TiSnTe4 (space group Imma) by LDA => density of states within about 0.4 eV of the Fermi energy 0.597 states/eV per atom
GaAl2P3 (space group P3m1) by LDA => shear modulus (VRH average) 51.45 GPa, E_VRH 129.5 GPa, C11 167.4 GPa, C12 55.22 GPa, C13 44.93 GPa
Lu2Fe4SnSi3 (space group Pma2) by PBE => volume per atom 14.9 Å3/atom
ZnS (space group P63mc), +2.25% shear strain between [1-100] and [0001] by PBE+D3(BJ) => computed lowest direct bandgap 2.245 eV; vs measured: unstrained ZnS (zincblende, F-43m): band gap 3.66 eV (300 K)